* Sc$_{2}$YAl$_{2}$N$_{5}$ [R3m, #160], +3% (0001) biaxial strain: HISS lowest zone-center optical phonon frequency (negative if imaginary) 93.33 cm-1
* LiMoCl$_{6}$ [R$\bar{3}$, #148]: DFT-PBEsol lowest zone-center optical phonon frequency (negative if imaginary) 76.36 cm-1
* HfCuRhIn [F$\bar{4}$3m, #216]: SG4 lowest zone-center optical phonon frequency (negative if imaginary) 110.7 cm-1
* ordered HfPtZn$_{0.5}$Hg$_{0.5}$ [C2/m, #12]: DFT (r2SCAN) lowest zone-center optical phonon frequency (negative if imaginary) 53.85 cm-1
* NiAs-type BaO [P63/mmc], -3% biaxial strain in the (11-20) plane, other dimensions held: DFT (r2SCAN) lowest zone-center optical phonon frequency (negative if imaginary) 91.06 cm-1
* Ir$_{6}$Zn$_{3}$ZrAl$_{2}$ [Immm, #71], -0.75% (100) biaxial strain: DFT-PBEsol lowest zone-center optical phonon frequency (negative if imaginary) 81.15 cm-1
* Pd$_{8}$Al [I4/mmm, #139]: DFT-PBEsol lowest zone-center optical phonon frequency (negative if imaginary) 111.9 cm-1
* Ba$_{2}$SbNbO$_{6}$ [C2/m, #12]: MACE-MPA-0+D3(BJ) (machine-learned potential) lowest zone-center optical phonon frequency (negative if imaginary) -88.13 cm-1